hexagonal WO3 (space group P6/mmm) / TPSS (remark: doubtful: it includes the strain energy of another functional's geometry) / total energy with respect to the P21/c structure: 20.11 meV/atom
IrScSi3 (space group I4mm, No. 107) / RPBE / mean atomic volume: 17 Å3/atom
orthorhombic barium orthosilicate (space group Pnma, No. 62), (010) plane strained biaxially by +1.5% / r²SCAN / calculated lowest direct band-gap energy E_dir: 5.218 eV
ordered Mg0.5Zn0.5O (space group R-3m, No. 166) / GGA-PBEsol / total energy with respect to the Pmm2 structure: 2.49 meV/atom
CdSe2Sn, isolated sheet, uniaxially strained by +0.75% along a shortest lattice vector / r2SCAN+D3(BJ) / calculated lowest direct band-gap energy E_dir: 2.038 eV
CoFe2 (space group Fmmm, No. 69), +1.5% (010) biaxial strain, out-of-plane dimension fixed / GGA-PBEsol / ⟨dNN⟩: 2.437 Å / minimum distance from Co to its nearest neighbors: 2.437 Å / maximum distance from Co to its first-shell neighbors: 2.449 Å
IrO4Rh (space group Pmn2_1, No. 31), ε_[100] = +0.75%, uniaxial / GGA-PBE / N(E) within ~0.4 eV of EF: 0.506 states/eV per atom
AlBN2 (space group P3m1, No. 156), -4.5% (0001) biaxial strain, out-of-plane dimension fixed / GGA-PBE (remark: without LO-TO splitting) / top zone-centre optical mode: 1189 cm⁻¹